- amorphous InGaZnO$_{4}$ cooled from the melt at 3 K/ps, O atom (bonded to 1 In, 1 Ga and 1 Zn; 3.11 Å from the defect) at interstitial H (charge -1; as H on metal; nearest metals Zn at 1.6 Å, Zn at 1.7 Å, Ga at 2.7 Å, In at 2.9 Å and In at 3.3 Å): r²SCAN (remark: not checked against measurements; a learned potential made the glass; usually not the lowest form at this charge; without the cell's charged background, about 0.2 eV higher per unit of positive charge; with the core hole its sign may differ) initial-state O 1s core-level binding energy shift relative to the O average in the defect-free film -0.67 eV, initial-state O 1s core-level binding energy shift relative to the same atom in the defect-free structure -0.14 eV